With PBEsol (partly with r2SCAN force constants) + T-matrix, we obtain for Pt on Si's site in 4H-SiC [P63mc] (4H polytype, hexagonal (h) Si site, charge +2) (remark: not checked against measurements; the defect's scattering is probably a little low; a charged defect's resonance can depend on the cell's size; from a small supercell, whose images affect the defect strongly) a lowest resonant phonon-scattering frequency (sharp or broad, from the scattering phase shifts) of 3.2 THz.
With PBEsol (partly with r2SCAN force constants) + T-matrix, we obtain for a lithium interstitial in beta-silicon nitride [P63/m] (defect charge of +1) (remark: not checked against measurements; the defect's scattering is probably a little low; a charged defect's resonance can depend on the cell's size; this method makes the pure crystal's conductivity far too high; rough, as an atom is too loosely held to be harmonic) a lowest resonant phonon-scattering frequency (sharp or broad, from the scattering phase shifts) of 2.9 THz.
With PBEsol (partly with r2SCAN force constants) + T-matrix, we obtain for interstitial Mo in BN [F-43m] (neutral) (remark: not checked against measurements; from a small supercell, whose images affect the defect strongly) a lowest resonant phonon-scattering frequency (sharp or broad, from the scattering phase shifts) of 4.9 THz.
With r2SCAN + T-matrix, we obtain for a substitutional cobalt impurity at the gallium site in beta-gallia (octahedral Ga site, neutral charge state) (remark: not checked against measurements) a lowest resonant phonon-scattering frequency (sharp or broad, from the scattering phase shifts) of 5.4 THz.
With r2SCAN + T-matrix, we obtain for a substitutional copper impurity at the indium site in bixbyite indium sesquioxide (S6 In site, q = 0, 2 unpaired spins) (remark: not checked against measurements; leaves out scattering by the defect's spin or reorientation) a lowest resonant phonon-scattering frequency (sharp or broad, from the scattering phase shifts) of 4.1 THz.
With HSE06 (partly with r2SCAN force constants) + T-matrix, we obtain for a substitutional zirconium impurity at the aluminum site in corundum (aluminium oxide) (defect charge of +1) (remark: not checked against measurements; the defect's scattering is probably a little low; a charged defect's resonance can depend on the cell's size) a lowest resonant phonon-scattering frequency (sharp or broad, from the scattering phase shifts) of 4.3 THz.
With r2SCAN + T-matrix, we obtain for a substitutional tin impurity at the indium site in indium(III) arsenide (defect charge of +1) (remark: not checked against measurements; the defect's scattering is probably a little low; a charged defect's resonance can depend on the cell's size; the host's gap nearly or wholly closes in this functional) a lowest resonant phonon-scattering frequency (sharp or broad, from the scattering phase shifts) of 2.3 THz.
With r2SCAN + T-matrix, we obtain for a substitutional boron impurity at the oxygen site in zinc(II) oxide (+3 charge state, B relaxes to an interstitial-like position next to the vacated site) (remark: not checked against measurements; the defect's scattering is probably a little low; a charged defect's resonance can depend on the cell's size) a lowest resonant phonon-scattering frequency (sharp or broad, from the scattering phase shifts) of 1.7 THz.
With HSE06 (partly with r2SCAN force constants) + T-matrix, we obtain for a tantalum interstitial in cubic boron phosphide (defect charge of +1) (remark: not checked against measurements; from a small supercell, whose images affect the defect strongly) a lowest resonant phonon-scattering frequency (sharp or broad, from the scattering phase shifts) of 3.3 THz.
With HSE06 (partly with r2SCAN force constants) + T-matrix, we obtain for a substitutional hydrogen impurity at the oxygen site in monoclinic hafnium dioxide [P21/c] (3-fold O site, q = -1, relaxed with H off-center) (remark: not checked against measurements; the defect's scattering is probably a little low; a charged defect's resonance can depend on the cell's size; the change in the bonds probably reaches beyond the atoms calculated; the host's anharmonic force constants fit less well than usual; rough, as an atom is too loosely held to be harmonic) a lowest resonant phonon-scattering frequency (sharp or broad, from the scattering phase shifts) of 2.2 THz.
Calculations on an aluminum interstitial in indium(III) phosphide (charge state +2, 1 unpaired electron) with HSE06 (partly with r2SCAN force constants) + T-matrix (remark: not checked against measurements; the defect's scattering is probably a little low; a charged defect's resonance can depend on the cell's size; leaves out scattering by the defect's spin or reorientation) yield a lowest resonant phonon-scattering frequency (sharp or broad, from the scattering phase shifts) of 2.5 THz.
Calculations on a substitutional phosphorus impurity at the boron site in c-boron arsenide (charge state +1, 1 unpaired electron) with HSE06 (partly with r2SCAN force constants) + T-matrix (remark: not checked against measurements; leaves out scattering by the defect's spin or reorientation; rough, as its electronic state depends on the k-points) yield a lowest resonant phonon-scattering frequency (sharp or broad, from the scattering phase shifts) of 2.5 THz.
Calculations on a substitutional palladium impurity at the aluminum site in aluminum nitride (neutral defect with 3 unpaired electrons) with r2SCAN + T-matrix (remark: not checked against measurements; leaves out scattering by the defect's spin or reorientation) yield a lowest resonant phonon-scattering frequency (sharp or broad, from the scattering phase shifts) of 3.3 THz.
With r2SCAN + T-matrix, we obtain for Sr on Si's site in diamond cubic Si [Fd-3m] (charge +1, 1 unpaired electron, Sr relaxed off the site) (remark: not checked against measurements; leaves out scattering by the defect's spin or reorientation; rough, as its spin state depends on the k-points; rough, as an atom is too loosely held to be harmonic) a lowest resonant phonon-scattering frequency (sharp or broad, from the scattering phase shifts) of 1.2 THz.